First-principles data

formula, functional, remark, result
Rh–ligand bond breaking in Rh(CH₃CH(CH₂)CH₃)(PF₃)₂* to produce Rh(PF₃)₂* + CH₃CH(CH₂)CH₃* on the Al/Rh-terminated RhAl(110) slab, r2SCAN+rVV10//rev-vdW-DF2, the same calculation in rev-vdW-DF2 missed its lab check, "intrinsic activation energy of the surface step, from the adsorbed reactant 0.39 eV"
the reaction CH3CH2CH2C* → CH3CH2CHC* + H* on Ru(10-11), optB88-vdW//rev-vdW-DF2, the same calculation in rev-vdW-DF2 missed its lab check, "intrinsic activation energy of the surface step, from the adsorbed reactant 0.58 eV"
reaction Al(N(CH3)2)2(EtCp)* → Al(N(CH3)2)(EtCp)* + N(CH3)2* on Al/Co-terminated CoAl(110), RPBE//rev-vdW-DF2, -, "intrinsic activation energy of the surface step, from the adsorbed reactant 1.22 eV; ETS relative to the gas-phase reactant 0.57 eV"
"TaN(10-11) surface reaction Ta(NH)I* → Ta(NH)* + I* (ε phase, N-terminated slab)", RPBE//rev-vdW-DF2, -, "intrinsic activation energy of the surface step, from the adsorbed reactant 0.53 eV"
reaction W((CH3)3CN)(N(CH3)2)* → W((CH3)3CN)* + N(CH3)2* on Si-terminated tetragonal WSi2(112), rev-vdW-DF2, this method missed its lab check, "intrinsic activation energy of the surface step, from the adsorbed reactant 0.53 eV"
dissociation step *Ni(CO)₂ → *Ni(CO) + *CO on the (110) facet of NiAl terminated by both Al and Ni, RPBE//rev-vdW-DF2, -, "intrinsic activation energy of the surface step, from the adsorbed reactant 0.47 eV"
the reaction CH3NC(CH2)NCH3* → CH3NC(CH2)NCH2* + H* on Si-terminated NiSi2(111), optB88-vdW//rev-vdW-DF2, "the same calculation in rev-vdW-DF2 missed its lab check; the barrier may be too low, as DFT didn't follow the whole path", "intrinsic activation energy of the surface step, from the adsorbed reactant 1.12 eV"
CH₂NH* dissociation to CH₂* + NH* on Mo₅Si₃(110)-Si, RPBE//rev-vdW-DF2, a much lower path may exist, "intrinsic activation energy of the surface step, from the adsorbed reactant 1.71 eV; ETS relative to the gas-phase reactant 0.32 eV"